DFT results

At the r²SCAN+rVV10 level, monoclinic Bi$_3$SbSe$_2$Te$_4$ (Pm) (remark: doubtful: it includes the strain energy of another functional's geometry) shows an energy of mixing from Sb2SeTe2 and Bi2SeTe2 in the R-3m structure of 1.853 meV/atom.